Computed values

## GaIn₂Y₆P₃ (space group #12), +0.5% biaxial strain in the (010) plane
DFT-r2SCAN results
computed E_gap: 0.00 eV

## BaRu2BGe2 (space group P4/mmm)
DFT-PBEsol results
computed E_gap: 0.00 eV

## La₄Ba₂S₅O₃ (space group #8)
DFT-r2SCAN results
computed E_gap: 2.73 eV

## chalcopyrite GaCuS₂ (space group #122)
TASK results
computed E_gap: 1.82 eV
lab value: band gap = 2.5 eV (chalcopyrite)

## wurtzite CdSe (space group #186)
r2SCAN0 results
computed E_gap: 2.62 eV
lab value: band gap = 1.8 eV (0 K)

## Y₃PBi₂ (space group #164)
DFT-HSE06 results
computed E_gap: 0.00 eV

## GeSi₅ (space group #156)
DFT-PBEsol results
computed E_gap: 0.43 eV

## GeSi₇ (space group #160), on the lattice of SnSi7
vdW-DF2 results
computed E_gap: 0.85 eV